First-principles data

1. RhCu5 (Cmmm), (100) surface, 3.7 Å film: HISS (remark: doubtful: it includes the strain energy of another functional's geometry) surface energy γ 1.61 J/m^2
2. β-KP2SbSe6, Se_{Sb}⁰ center, supercell of 40 atoms: EV93 theoretical largest Eg near the Fermi energy 1.195 eV, theoretical E_LUMO − E_HOMO 0.523 eV
3. MgBeSn2As4(100) surface (I-4, no. 82), 11.6-Å-thick slab: DFT-r2SCAN E_vac − E_CBM 3.86 eV
4. CdC4N2H4Cl2 (C2/m, no. 12), Br_{Cl} center, 1-in-4 replacement: DD-r2SCANH theoretical largest Eg near the Fermi energy 5.319 eV, theoretical E_LUMO − E_HOMO 5.319 eV
5. La2H5 (I41/amd), neutral H interstitial, 28-atom cell: HISS electronic density of states near the Fermi level (within about 0.4 eV) 0.115 states/eV per atom
6. Pd6CuSn2 (P42/mnm, no. 136), In_{Pd} center (13-fold site), 1-in-24 replacement: DFT-PBEsol ΔE_sub 0.85 eV
7. Nb3MoRu2, film, in (010) orientation,, thickness ≈ 13 Å, indexed as {110} in the underlying cubic cell, Ir substituted for the outermost Ru: DFT-HSE06 work function φ 4.57 eV
8. CsRbAgSb (P21/m, no. 11), V_{Rb}⁰ center, 32-atom supercell, referenced to the pure elements: DFT-HSE06 (remark: doubtful: it includes the strain energy of another functional's geometry) defect formation energy 1.67 eV